crystal  space group  case  method  result
CoNi₄Ag₃  P4mm, No. 99  -  r2SCAN meta-GGA  density of states N(E) averaged over approximately EF ± 0.2 eV 0.782 states/eV per atom; electron spin polarization in an energy window around EF -63.05 %; maximum spin magnetic moment on a single atom 2.042 μ_B
NiRu  Pm3̄m, No. 221  cell parameters taken from NiFe  WC  density of states N(E) averaged over approximately EF ± 0.2 eV 1.011 states/eV per atom; avg. Fermi velocity vF 4.656 10⁵ m/s; maximum spin magnetic moment on a single atom 0.000 μ_B
Zn6N  P-31m  -  r2SCAN meta-GGA  density of states N(E) averaged over approximately EF ± 0.2 eV 0.289 states/eV per atom
AuAgIn₂  P3m1, No. 156  -  WC  density of states N(E) averaged over approximately EF ± 0.2 eV 0.409 states/eV per atom
Mg₂Pt₄B  Cmmm, No. 65  3 GPa  DFT-LDA  density of states N(E) averaged over approximately EF ± 0.2 eV 0.300 states/eV per atom
ScZnAlSn  Pmmm  -  revTPSS  density of states N(E) averaged over approximately EF ± 0.2 eV 0.431 states/eV per atom; avg. Fermi velocity vF 6.245 10⁵ m/s
RaSr2PdO5  Immm  -1.6% uniaxial strain along [010]  r2SCAN meta-GGA  density of states N(E) averaged over approximately EF ± 0.2 eV 0.233 states/eV per atom; strain energy per atom 2.246 meV/atom; longitudinal stress in uniaxial tension (+) or compression (−) -2.751 GPa
GeSe  P63/mmc  -2.4% biaxial strain in the (10-10) plane  HISS  density of states N(E) averaged over approximately EF ± 0.2 eV 0.027 states/eV per atom; strain energy per atom 9.661 meV/atom; average in-plane normal stress (+ tensile, − compressive) -2.965 GPa
Ni₃Al₅  C2/m, No. 12  +3% (001) biaxial strain  v2-sregTM  density of states N(E) averaged over approximately EF ± 0.2 eV 0.329 states/eV per atom
ordered Ba₂Al₀.₅In₀.₅SnSb  Pm, No. 6  cell parameters taken from Ba₄AlInSn₂As₂  r2SCAN meta-GGA  density of states N(E) averaged over approximately EF ± 0.2 eV 0.142 states/eV per atom
Ta5WV4  P4/mmm  -  GAM  density of states N(E) averaged over approximately EF ± 0.2 eV 1.500 states/eV per atom
MnFeGe₂  P4/mmm, No. 123  ε_biax = -2.25% in the (100) plane, all other strains zero  DFT (PBEsol)  density of states N(E) averaged over approximately EF ± 0.2 eV 0.728 states/eV per atom; avg. Fermi velocity vF 3.080 10⁵ m/s; electron spin polarization in an energy window around EF -29.02 %; maximum spin magnetic moment on a single atom 0.632 μ_B; strain energy per atom 19.02 meV/atom; average in-plane normal stress (+ tensile, − compressive) -11.81 GPa